Compound & Symmetry & System & Functional & Remark & Result \\
\hline
BiTeCl & - & 2D form, uniaxial strain ε$_{xx}$ = +1.6%, x ∥ shortest lattice vector & PBE+D3 & without LO-TO splitting & highest optical phonon frequency at Γ 186 1/cm \\
GeSi4 & R3m & +0.75% biaxial strain in the (0001) plane & PBEsol & - & V/N 20.8 Å³ per atom \\
TiYSc$_2$O$_6$ & R32, #155 & - & LDA & - & magnetic moment per atom 0.10 μB/atom \\
CaCo$_2$CO & Fmmm, #69 & pressure: 4 GPa & PBE & - & d$_{max}$ from Ca to its first coordination shell 3.002 Å; volumetric strain -6.273 % \\